[rev-vdW-DF2//r2SCAN+rVV10] Si(001)-(2×1):H at an in-plane strain of +3.0%, neutral Sn atom on Si's site, 2.51 nm² cell (remark: r2SCAN+rVV10 missed its lab check): segregation energy to the 6th atomic layer from the 9th (negative = energetically favored) = -0.01 eV
[RPBE//r2SCAN+rVV10] biaxially strained (−3.0%) clean Si(001)-(2×1), neutral Ge atom on Si's site, 2.22 nm² cell (remark: r2SCAN+rVV10 missed its lab check): segregation energy to the 6th atomic layer from the 9th (negative = energetically favored) = 0.00 eV
[HSE06-D3(BJ)//r2SCAN+rVV10] Si(001)-(2×1):H at an in-plane strain of +1.5%, neutral C atom on Si's site, 2.44 nm² cell (remark: r2SCAN+rVV10 missed its lab check): segregation energy to the 6th atomic layer from the 9th (negative = energetically favored) = -0.03 eV
[r2SCAN+rVV10] biaxially strained H-passivated Si(001)-2×1 (ε = −1.5%), neutral Sb atom on Si's site, 2.29 nm² cell (remark: this method missed its lab check; a state is metallic, and so sensitive to the k-mesh): segregation energy from the ninth atomic layer to the sixth atomic layer (negative if favourable) = 0.00 eV, segregation energy from the ninth atomic layer to the top atomic layer, with that site's H gone to the gas as ½ H2 (negative if favourable) = -1.29 eV